## amorphous In-Zn mixed oxide with a molar In-to-Zn ratio of 2:1, O atom (bonded to 3 In and 1 Zn; 3.70 Å from the defect) at interstitial H (charge +1; as a hydroxyl; nearest metals Zn at 2.4 Å, In at 2.5 Å, In at 2.6 Å, In at 2.7 Å and Zn at 2.8 Å)
LAK on r2SCAN geometries results
remark: such values missed their lab check; a learned potential made the glass
quadrupole coupling C_Q of ¹⁷O: -1.99 MHz